Computed values

a-WO3 with 4.1 OH/nm² (W native oxide model), reaction O-H* + MoO2Cl2 → O-MoO2Cl* + HCl at a full inhibitor layer of butylphosphonic acid (bound by BuPO3H2 + OH* → PC4H10O3* + H2O; 1.4 per nm²), A = 1.46 nm² per cell; HSE06-D3(BJ)//r2SCAN+rVV10 (remark: not checked against measurements; an unconfirmed saddle; one patch of a glass that a learned potential made); transition-state energy (relative to the separated reactants) -0.37 eV; activation barrier (from the adsorbed state) 0.45 eV; shift of the transition-state energy by the inhibitor (inhibited less uninhibited surface, each at its best site) -0.05 eV